crystal & symmetry & case & method & result \\
\hline
MgSnZn$_{2}$O$_{4}$ (magnesium tin zinc oxide) & P$\bar{4}$2m, tetragonal & uniaxial [001] strain of +0.8% & mBJ & calculated band gap 1.48 eV \\
Sc$_{2}$InN$_{3}$ (scandium indium nitride) & P$\bar{3}$m1, trigonal & ε$_{biax}$ = +1% in the (10$\bar{1}$0) plane & r²SCAN & static k value 45.7 \\
Pb$_{2}$GaTaN$_{4}$ (lead gallium tantalum nitride) & P4mm, tetragonal & - & GGA-PBE & calculated smallest valence-to-conduction band gap at the same k-point 0.834 eV \\
Pb$_{2}$HfTiO$_{6}$ (lead hafnium titanium oxide) & Pmm2, orthorhombic & - & SevenNet-0 (machine-learned potential) & softest optical mode frequency at q = 0 (negative if unstable) -40.80 cm-1 \\